Q: What does TASK give for In2Al3PAs4 in Imm2 (+1% biaxial strain in the (001) plane)?
A: The computed smallest direct gap is 2.240 eV.

Q: What does MACE-MPA-0 (machine-learned potential) give for Cu2B2S2TeSe in C2?
A: The volume is 17.0 Å³ per atom.

Q: What does GGA-PBEsol give for Co3Ag2Cu2 in Cm (at 10 GPa)?
A: The volume is 11.9 Å³ per atom.

Q: What does HSE06+D3(BJ) give for Mo3NbSe8 in P-6m2 (remark: doubtful: it includes the strain energy of another functional's geometry)?
A: The formation energy is -0.78 eV per atom.

Task: estimate the GGA-PBEsol result for LiAgPb2Te2F2 in P-4m2.
Answer: computed smallest direct gap 1.323 eV

Task: estimate the GW (G₀W₀@LDA) result for InAlPAs in Pmm2 (+1.5% uniaxial strain along [001]).
Answer: computed smallest direct gap 1.424 eV

Task: estimate the r²SCAN+rVV10 result for SrIrIn in Pnma.
Answer: volume 23.4 Å³ per atom

Q: What does GGA-PBEsol give for W3CrO12 in Cm?
A: The formation energy is -2.03 eV per atom.

Q: What does MACE-MPA-0 (machine-learned potential) give for Mg2Ni2Si3 in C2/m?
A: The shear modulus (Hill average) is 48.00 GPa, the Young's modulus (Hill average) is 125.2 GPa, the Poisson's ratio (Hill average) is 0.304, the longitudinal speed of sound in a polycrystal is 6.377 km/s, the transverse speed of sound in a polycrystal is 3.384 km/s and the elastic Debye temperature is 465.3 K.

Q: What does HSE06+D3(BJ) give for Sb2Te3 in Fmm2?
A: The computed smallest direct gap is 0.351 eV.

Q: What does MACE-MPA-0 (machine-learned potential) give for Pb2Mg6Se7S in Cm?
A: The volume is 23.0 Å³ per atom.

Task: estimate the r2SCAN meta-GGA result for Fe2PdAl2B2 in Cmmm (-2.4% biaxial strain in the (001) plane).
Answer: computed band gap 0.00 eV